DFT results

LAK run on tungsten disilicide (P6/mmm) (remark: doubtful: it includes the strain energy of another functional's geometry) finished: ΔE relative to the MoSi2-type structure = 739.5 meV atom⁻¹